Computed values

Within AFQMC on cohesion (with the RPA's size correction), AlSI (No. 29) is found to have an E_coh (AFQMC) of 3.78 eV atom⁻¹ and a relative correlation contribution to the cohesive energy of 34 %. TlMgF3 (Pm-3m) was studied in AFQMC on cohesion (with the RPA's size correction), where its E_coh (AFQMC) equals 4.336 eV atom⁻¹ and its relative correlation contribution to the cohesive energy equals 30 %. Ag2AlBO4 (No. 82) was studied in AFQMC on cohesion (with the RPA's size correction), where its E_coh (AFQMC) equals 5.185 eV atom⁻¹ and its relative correlation contribution to the cohesive energy equals 35 %. Within AFQMC on cohesion (with the RPA's size correction), MgIn2N2 (No. 166) is found to have an E_coh (AFQMC) of 3.648 eV atom⁻¹ and a relative correlation contribution to the cohesive energy of 56 %. Within AFQMC on cohesion (with the RPA's size correction), BeSO4 (No. 82) is found to have an E_coh (AFQMC) of 4.92 eV atom⁻¹ and a relative correlation contribution to the cohesive energy of 38.8 %. Within AFQMC on cohesion (with the RPA's size correction), GaSiO3 (P-31m) is found to have an E_coh (AFQMC) of 5.69 eV atom⁻¹ and a relative correlation contribution to the cohesive energy of 34.3 %. NaGaP (No. 12) was studied in AFQMC on cohesion (with the RPA's size correction), where its E_coh (AFQMC) equals 3.00 eV atom⁻¹ and its relative correlation contribution to the cohesive energy equals 48 %. LiGaSnSe4 (No. 82) was studied in AFQMC on cohesion (with the RPA's size correction), where its E_coh (AFQMC) equals 3.41 eV atom⁻¹ and its relative correlation contribution to the cohesive energy equals 42.8 %. Sr2OTe (P4/nmm) was studied in AFQMC on cohesion (with the RPA's size correction), where its E_coh (AFQMC) equals 4.59 eV atom⁻¹ and its relative correlation contribution to the cohesive energy equals 33 %. Within AFQMC on cohesion (with the RPA's size correction), ordered Ge0.5Si0.5O2 (No. 82) is found to have an E_coh (AFQMC) of 5.724 eV atom⁻¹ and a relative correlation contribution to the cohesive energy of 34 %. ScAsO3 (No. 160) was studied in AFQMC on cohesion (with the RPA's size correction), where its E_coh (AFQMC) equals 5.608 eV atom⁻¹ and its relative correlation contribution to the cohesive energy equals 40 %. Within AFQMC on cohesion (with the RPA's size correction), TiGeO4 (No. 13) is found to have an E_coh (AFQMC) of 5.80 eV atom⁻¹ and a relative correlation contribution to the cohesive energy of 43 %. Within AFQMC on cohesion (with the RPA's size correction), pretulite (ScPO4) is found to have an E_coh (AFQMC) of 6.279 eV atom⁻¹ and a relative correlation contribution to the cohesive energy of 34 %. HgIn2Se4 (No. 82) was studied in AFQMC on cohesion (with the RPA's size correction), where its E_coh (AFQMC) equals 2.89 eV atom⁻¹ and its relative correlation contribution to the cohesive energy equals 48 %. Within AFQMC on cohesion (with the RPA's size correction), ScAl(BO3)2 (No. 148) is found to have an E_coh (AFQMC) of 6.78 eV atom⁻¹ and a relative correlation contribution to the cohesive energy of 28 %. Within AFQMC on cohesion (with the RPA's size correction), Mg2InPN4 (No. 31) is found to have an E_coh (AFQMC) of 4.439 eV atom⁻¹ and a relative correlation contribution to the cohesive energy of 46 %. Ca3GeN3 (No. 148) was studied in AFQMC on cohesion (with the RPA's size correction), where its E_coh (AFQMC) equals 4.36 eV atom⁻¹ and its relative correlation contribution to the cohesive energy equals 47 %. Within AFQMC on cohesion (with the RPA's size correction), Ag2BeSiSe4 (No. 82) is found to have an E_coh (AFQMC) of 3.574 eV atom⁻¹ and a relative correlation contribution to the cohesive energy of 42 %. WN2 (No. 181) was studied in AFQMC on cohesion (with the RPA's size correction), where its E_coh (AFQMC) equals 6.22 eV atom⁻¹ and its relative correlation contribution to the cohesive energy equals 59 %. Within AFQMC on cohesion (with the RPA's size correction), In2Si2O7 (No. 12) is found to have an E_coh (AFQMC) of 5.63 eV atom⁻¹ and a relative correlation contribution to the cohesive energy of 34 %. MgO2 (Pa-3) was studied in AFQMC on cohesion (with the RPA's size correction), where its E_coh (AFQMC) equals 4.28 eV atom⁻¹ and its relative correlation contribution to the cohesive energy equals 45 %. Measurements on it find a cohesive energy of 303.6 kcal/mol (single crystal, atomization enthalpy at 298.15 K). K2MgBr4 (No. 65) was studied in AFQMC on cohesion (with the RPA's size correction), where its E_coh (AFQMC) equals 3.16 eV atom⁻¹ and its relative correlation contribution to the cohesive energy equals 25.9 %. Within AFQMC on cohesion (with the RPA's size correction), CuPt-ordered Ga0.5Al0.5As is found to have an E_coh (AFQMC) of 3.65 eV atom⁻¹ and a relative correlation contribution to the cohesive energy of 44.2 %. RbNaZn3O4 (No. 8) was studied in AFQMC on cohesion (with the RPA's size correction), where its E_coh (AFQMC) equals 3.51 eV atom⁻¹ and its relative correlation contribution to the cohesive energy equals 43 %.